DFT results

With DFT (r2SCAN), we obtain for AuLa<sub>6</sub>Pt<sub>5</sub> (space group C2/m, monoclinic) a dip position in the reflection spectrum of 480 nm and a dip reflectivity R<sub>dip</sub> of 9 %.

Calculations on SrAu2Sn2 (space group I4/mmm) with DFT (r2SCAN) yield a dip position in the reflection spectrum of 470 nm and a dip reflectivity R<sub>dip</sub> of 39 %.

With DFT (r2SCAN), we obtain for FeGa<sub>3</sub>La (space group Pm-3m, cubic) a dip position in the reflection spectrum of 480 nm and a dip reflectivity R<sub>dip</sub> of 43 %.

With r²SCAN+rVV10, we obtain for KZr2Se6 (space group Immm) a dip position in the reflection spectrum of 400 nm and a dip reflectivity R<sub>dip</sub> of 26 %.

Calculations on NbRh<sub>2</sub>Ti<sub>3</sub> (space group P4/mmm, tetragonal) with DFT (r2SCAN) yield a dip position in the reflection spectrum of 440 nm and a dip reflectivity R<sub>dip</sub> of 49 %.

With DFT (r2SCAN), we obtain for La3Pt7Si4 (space group C2/m) a dip position in the reflection spectrum of 660 nm and a dip reflectivity R<sub>dip</sub> of 45 %.

With r²SCAN+rVV10, we obtain for BiLa<sub>3</sub>Ru (space group P6<sub>3</sub>/mmc, hexagonal) a dip position in the reflection spectrum of 480 nm and a dip reflectivity R<sub>dip</sub> of 48 %.

Calculations on MgRh<sub>2</sub>Sr<sub>2</sub> (space group P4/mbm, tetragonal) with DFT (r2SCAN) yield a dip position in the reflection spectrum of 510 nm and a dip reflectivity R<sub>dip</sub> of 48 %.

With DFT (r2SCAN), we obtain for MoSi2-type CuZr<sub>2</sub> a dip position in the reflection spectrum of 610 nm and a dip reflectivity R<sub>dip</sub> of 54 %.

Calculations on Mn<sub>4</sub>TaV<sub>3</sub> (space group Pmmm, orthorhombic) with DFT (r2SCAN) yield a dip position in the reflection spectrum of 550 nm and a dip reflectivity R<sub>dip</sub> of 48 %.

With DFT (r2SCAN), we obtain for As<sub>2</sub>PtS<sub>3</sub>Sc<sub>6</sub> (space group C2/m, monoclinic) a dip position in the reflection spectrum of 420 nm and a dip reflectivity R<sub>dip</sub> of 30 %.

With DFT (r2SCAN), we obtain for V6SnSi (space group Pm-3) a dip position in the reflection spectrum of 440 nm and a dip reflectivity R<sub>dip</sub> of 55 %.

With DFT (r2SCAN), we obtain for Co<sub>2</sub>CrTi<sub>3</sub> (space group Cmmm, orthorhombic) a dip position in the reflection spectrum of 560 nm and a dip reflectivity R<sub>dip</sub> of 52 %.

Calculations on Na<sub>3</sub>O<sub>8</sub>Sr (space group Fmmm, orthorhombic) with DFT (r2SCAN) yield a dip position in the reflection spectrum of 600 nm and a dip reflectivity R<sub>dip</sub> of 0.0 %.

With DFT (r2SCAN), we obtain for CaNi<sub>2</sub>P<sub>4</sub> (space group I4/mmm, tetragonal) a dip position in the reflection spectrum of 670 nm and a dip reflectivity R<sub>dip</sub> of 38 %.

With DFT (r2SCAN), we obtain for Ga<sub>2</sub>MoZr<sub>2</sub> (space group P4/mbm, tetragonal) a dip position in the reflection spectrum of 740 nm and a dip reflectivity R<sub>dip</sub> of 41 %.

Calculations on CaGaSi (space group P6<sub>3</sub>/mmc, hexagonal) with DFT (r2SCAN) yield a dip position in the reflection spectrum of 690 nm and a dip reflectivity R<sub>dip</sub> of 34 %.

Calculations on CoSi<sub>2</sub>Sm (space group Cmcm, orthorhombic) with DFT (r2SCAN) yield a dip position in the reflection spectrum of 430 nm and a dip reflectivity R<sub>dip</sub> of 39 %.

Calculations on La5Pd5Cu2 (space group C2/m) with DFT (r2SCAN) yield a dip position in the reflection spectrum of 480 nm and a dip reflectivity R<sub>dip</sub> of 41 %.

With DFT (r2SCAN), we obtain for Mg<sub>2</sub>Sr (space group Fd-3m, cubic) a dip position in the reflection spectrum of 440 nm and a dip reflectivity R<sub>dip</sub> of 48 %.

Calculations on La<sub>6</sub>PtSe<sub>5</sub> (space group C2/m, monoclinic) with r²SCAN+rVV10 yield a dip position in the reflection spectrum of 560 nm and a dip reflectivity R<sub>dip</sub> of 13 %.

Calculations on As<sub>2</sub>Sc<sub>7</sub>Te<sub>2</sub> (space group Imm2, orthorhombic) with DFT (r2SCAN) yield a dip position in the reflection spectrum of 420 nm and a dip reflectivity R<sub>dip</sub> of 32 %.

With DFT (r2SCAN), we obtain for NbO<sub>6</sub>SrTe (space group P-31c, trigonal) a dip position in the reflection spectrum of 480 nm and a dip reflectivity R<sub>dip</sub> of 5 %.

With DFT (r2SCAN), we obtain for MgPPd (space group P2<sub>1</sub>/m, monoclinic) a dip position in the reflection spectrum of 600 nm and a dip reflectivity R<sub>dip</sub> of 27 %.

Calculations on AgAlPdZr (space group F-43m, cubic) with DFT (r2SCAN) yield a dip position in the reflection spectrum of 440 nm and a dip reflectivity R<sub>dip</sub> of 35 %.

With DFT (r2SCAN), we obtain for Pt<sub>2</sub>ScZr (space group Amm2, orthorhombic) a dip position in the reflection spectrum of 620 nm and a dip reflectivity R<sub>dip</sub> of 47 %.

With DFT (r2SCAN), we obtain for Be<sub>4</sub>OsSi (space group F-43m, cubic) a dip position in the reflection spectrum of 520 nm and a dip reflectivity R<sub>dip</sub> of 41 %.

With DFT (r2SCAN), we obtain for SrZn<sub>4</sub> (space group I4/mmm, tetragonal) a dip position in the reflection spectrum of 600 nm and a dip reflectivity R<sub>dip</sub> of 67 %.

Calculations on Ge<sub>4</sub>La<sub>3</sub>Ni<sub>2</sub> (space group C2/m, monoclinic) with DFT (r2SCAN) yield a dip position in the reflection spectrum of 650 nm and a dip reflectivity R<sub>dip</sub> of 40 %.

With DFT (r2SCAN), we obtain for Sc3HfPt4 (space group Pmmm) a dip position in the reflection spectrum of 450 nm and a dip reflectivity R<sub>dip</sub> of 13 %.

Calculations on Ag<sub>4</sub>MgSc (space group C2/m, monoclinic) with DFT (r2SCAN) yield a dip position in the reflection spectrum of 480 nm and a dip reflectivity R<sub>dip</sub> of 45 %.

Calculations on AlCaIrSr (space group R3m, rhombohedral) with r²SCAN+rVV10 yield a dip position in the reflection spectrum of 720 nm and a dip reflectivity R<sub>dip</sub> of 38 %.